{"formula": "ScIrSn", "sg": "P-62m", "xc": "DFT (PBEsol)", "lowest q = 0 optical phonon frequency ν_opt (minus sign if imaginary) [cm⁻¹]": 90.63}
{"formula": "PdCuSn4", "sg": "Fmmm", "case": "neutral antisite Pd on the Cu sublattice (PdCu), 24-atom cell, from the pure elements", "xc": "BEEF-vdW", "remark": "doubtful: it includes the strain energy of another functional's geometry", "energy of formation [eV]": -1.1}
{"formula": "ordered Ba0.5Sr0.5Ge", "sg": "Pmc2_1", "case": "(010) face, 18.8 Å film", "xc": "PBEsol+D3(BJ)", "WF [eV]": 2.5}
{"formula": "Sr2AuSb", "sg": "Fm-3m", "case": "neutral Sr vacancy, 32-atom cell, from the pure elements", "xc": "hybrid DFT (HSE06)", "remark": "doubtful: it includes the strain energy of another functional's geometry", "energy of formation [eV]": 3.0}
{"formula": "MoCo3Si4", "sg": "R3", "xc": "DFT (r2SCAN)", "formation energy [eV atom⁻¹]": -0.3}
{"formula": "Hf3SnSe6Te2", "sg": "Cm", "case": "sheet, 1 layer", "xc": "r2SCAN+D3(BJ)+SOC", "remark": "doubtful: it includes the strain energy of another functional's geometry", "formation energy [eV atom⁻¹]": -1.0}
{"formula": "FeIr3", "sg": "Pm-3m", "case": "Mg-for-Fe substitution (MgFe), 1 in 8", "xc": "DFT (r2SCAN)", "density of electronic states g(E) within roughly 0.4 eV on either side of the Fermi level [states/eV per atom]": 0.912, "spin polarisation near the Fermi level [%]": 21.37, "maximum local spin moment [Bohr magnetons]": 3.241}
{"formula": "LiBaSr3Bi3O12", "sg": "R-3m", "xc": "MACE-MPA-0+D3(BJ) (machine-learned potential)", "formation energy [eV atom⁻¹]": -2.0}
{"formula": "SrHgPb", "sg": "P6_3mc", "case": "(11-20) face, 10.0 Å film", "xc": "hybrid DFT (HSE06)", "remark": "doubtful: it includes the strain energy of another functional's geometry", "surface formation energy [J/m^2]": 0.6}
{"formula": "Hf5N4", "sg": "R-3m", "case": "(10-11) face, 8.2 Å film", "xc": "DFT (r2SCAN)", "calculated band gap Eg [eV]": 0.0}
{"formula": "PtS", "sg": "P42/mmc", "xc": "BEEF-vdW", "calculated max. energy gap near EF [eV]": 0.304, "calculated highest occupied to lowest unoccupied eigenvalue gap [eV]": 0.304, "experiment": "optical gap 0.8 eV (298 K)"}
{"formula": "V3Al", "sg": "Fm-3m", "xc": "MS-PBEl", "calculated band gap Eg [eV]": 0.0, "experiment": "V3Al (A15, Pm-3n): band gap 0 eV (a metal, no gap)"}